| crystal | symmetry | case | functional | result |
|---|---|---|---|---|
| Ba2Li2STeF2 | P4mm | - | PET-MAD-S 1.6 (machine-learned potential) | elastic stiffness c44 30.71 GPa; Voigt-Reuss-Hill Poisson ratio ν_VRH 0.237; isotropic aggregate VP 4.129 km/s; aggregate shear-wave velocity VS 2.424 km/s; θD^el 284.3 K |
| cesium potassium tin fluoride (CsKSnF6) | P312 | - | HSE | average volume per atom 23.3 Å^3/atom |
| SnIn4Te7 | P-3m1 | - | LDA | D(E) averaged from about 0.4 eV below to about 0.4 eV above EF 0.388 states/eV per atom |
| VSn2S2Se4 | C2/m | on the lattice of TaSn2S2Se4 | r2SCAN+rVV10 | calculated electronic band gap 0.00 eV |
| rubidium hexafluoridobromate(V) (RbBrF6) | R-3m | - | HSE06+BSE | Eb (lowest direct exciton) 2.791 eV; lowest dipole-allowed exciton energy 3.055 eV |
| Ag3Au3Sn2 | R3m | - | PET-MAD-S 1.6 (machine-learned potential) | ΔEf 0.01 eV/atom |
| SrPtIn intermetallic | Pnma | - | MACE-MPA-0 (machine-learned potential) | ΔEf -0.78 eV/atom |
| potassium calcium mercury antimonide (KCaHgSb) | P-43m | - | GGA-PBEsol | B0 27 GPa |